First-principles data

r2SCAN run on amorphous Ga-Zn oxide (Ga:Zn = 5:1), Zn atom (bonded to 4 O; to 3 O without the defect; 3.86 Å from the defect) at an O vacancy holding one H (charge -1; as H on metal; the missing O was bonded to 3 Ga; nearest metals Ga at 1.5 Å, Ga at 1.5 Å, Ga at 1.8 Å, Ga at 3.3 Å and Ga at 3.5 Å) (remark: not checked against measurements; a learned potential made the glass; metals trap two of the electrons; without the cell's charged background, about 0.2 eV higher per unit of positive charge; with the core hole its sign may differ) finished: initial-state chemical shift of the Zn 1s binding energy from its mean in the defect-free film = 0.05 eV, initial-state contribution to the Zn 1s binding energy shift, referenced to the same atom with no defect present = -0.16 eV
r²SCAN on HSE06 geometries run on bixbyite In₂O₃ in No. 206, N_O-Zn_In associate, charge -1, spin 1/2, on the In site with 6 O at a mean 2.19 Å, about C1 symmetry, nucleus: Zn with 5 O at 2.01 to 2.22 Å, part of the defect, 2.63 Å from the atom with the most spin (remark: the sign means little, as η is near 1) finished: C_Q(⁶⁷Zn) = 10.7 MHz
HSE06 run on AlSb, Bi_Sb finished: stable dopant charge state q (the only one) = 0.00 e
HSE06 (partly with r²SCAN force constants) + T-matrix run on cubic BAs, Cuᵢ, q = +1 (remark: not checked against measurements) finished: first (lowest) phonon-scattering resonance frequency, from phase shifts, whether sharp or broad = 3.5 THz
PBE0-D3(BJ)/SMD//B3LYP-D4 with no outer waters and a literature proton hydration energy run on aqueous equilibrium [Ce(C6H4O2)2(H2O)4]⁻ ⇌ [Ce(C6H4O2)2(OH)(H2O)]²⁻ + 2 H2O + H⁺, ligand, in any protonation state: catecholate (remark: the same calculation in ωB97M-V/SMD missed its lab check; the method's mean absolute error on like measurements is 4.1 log units) finished: pK_a at 25 °C = 12.8
DD-PBE0 on HSE06 geometries run on polar orthorhombic HfO₂ in No. 29, F_O-Sr_Hf associate, charge 0, spin 1/2, on the O site with 3 Hf at a mean 2.10 Å, about C1 symmetry, nucleus: Hf with 7 O at 2.01 to 2.33 Å, 2.08 Å from the atom with the most spin (remark: this charge is never the stable one; the electron may be partly the host's own) finished: Voronoi spin population of the atom = -0.011 electrons
r²SCAN-D4//ωB97X-D3(BJ) run on gas-phase reaction TaF₅ + HBr → TaBrF₄ + HF (remark: the same calculation in ωB97M-V missed its lab check on activation energies; the saddle lies below the separated products) finished: activation enthalpy at 298 K relative to the separated reactants on the singlet surface = 9.3 kJ/mol
HSE06 run on GaN, Al_Ga-Be_Ga associate, net magnetization 1 μB (q = 0), 0 μB (q = -1) (remark: from an extrapolated curve; such values missed their lab check) finished: structural relaxation energy of the q = 0 state from the atomic positions of the q = -1 state = 0.92 eV, Huang–Rhys factor in charge state 0, starting from the geometry of charge state -1 = 23
LC-ωPBE-D3(BJ)/SMD//B3LYP-D4 with no outer waters run on aqueous conversion of [NiF(H2O)5]²⁺ (octahedral, doublet) to [Ni(HF)(OH)(H2O)4]²⁺ (octahedral, quartet), equation balanced using liquid H2O (remark: not checked against measurements) finished: Gibbs energy change under standard-state conditions at 25 °C = 15.5 kJ/mol
RPBE//rev-vdW-DF2 run on the reaction HCOOH* → HCOO* + H* on Ir(211) precovered with 1.6 (Cp) per nm², 1.82 nm² cell (remark: the clean surface's cell may differ in width) finished: difference in gas-referenced transition-state energy between the covered and clean surfaces (covered − clean) = 0.04 eV
r2SCAN run on α-quartz SiO₂ in No. 154, C_O-Liᵢ associate, total magnetic moment 2 μB for q = +1 and 1 μB for q = 0, metastable configuration at q = +1 (remark: the pair isn't bound at some charges; from an extrapolated curve; such barriers missed their lab check, and real ones can be far lower) finished: classical barrier for hole capture at charge state 0 (configuration-coordinate diagram) = 0.00 eV, hole capture barrier from Marcus theory (initial charge state 0) = 0.02 eV
LAK on r²SCAN+rVV10 geometries run on 2H-MoSe2 (P63/mmc) with V on 4.17% of the Mo sites (6.7×10²⁰ cm⁻³), bulk layered crystal, periodic array of neutral dopants, at the undoped r2SCAN+rVV10 lattice, no spin-orbit coupling (remark: not checked against measurements; the sampled k-points may miss some valleys) finished: hole Fermi energy measured down from the top of the valence band = 0.245 eV, depth of E_F below the CB edge = 1.262 eV